DFT results

| crystal | space group | method | P$_{sp}$ [μC cm⁻²] |
|---|---|---|---|
| holmium bismuth oxide (HoBiO$_{3}$) | R3c, No. 161 | r²SCAN, at 0 K, by one route | 112.2 |